HSE06 run on strontium selenate in I41/a, #88, ε_biax = -0.75% in the (001) plane finished: theoretical Eg^dir = 5.975 eV
DSH run on wurtzite aluminum phosphide in P63mc, #186, (0001) biaxial strain, ε∥ = +2%, ε⊥ = 0 finished: theoretical Eg^dir = 3.004 eV; vs measured: unstrained AlP (F-43m): smallest direct gap 3.6 eV (298 K, at zone centre)